amorphous InGaZnO4, O atom (bonded to 1 In and 3 Zn; 3.80 Å from the defect) at an O vacancy (charge 0; the missing O was bonded to 3 In and 1 Ga; nearest metals In at 1.8 Å, In at 2.0 Å, In at 2.2 Å, Ga at 2.4 Å and Ga at 3.3 Å)
functional: HSE06 on r2SCAN geometries
remark: such values missed their lab check; a learned potential made the glass; the sign means little, as η is near 1
¹⁷O C_Q: -1.43 MHz